## amorphous HfO₂ bearing 6.7 OH groups per square nanometer, surface Hf atom (bonded to 6 O, and to O of the adsorbate; 3.0 Å below the adsorbate-free surface's top heavy atom) beside the adsorbed product of the step O-AlMe2* + H2O → O-AlMe(OH)* + CH4 (earlier: AlMe3 monomer binds at O-H and loses Me as CH4), coverage = 0.84/nm2
HSE06 ΔSCF on r²SCAN+rVV10 geometries results
remark: its lab check passed, but had no case like this; one small patch, and a learned potential made the glass; its calibration, in a metal, may not carry over; the product may have lower forms; less sure for a transition metal in a compound
BE(Hf 4f7/2) relative to E_vac of the surface prior to adsorption (single-line experimental calibration): 21.01 eV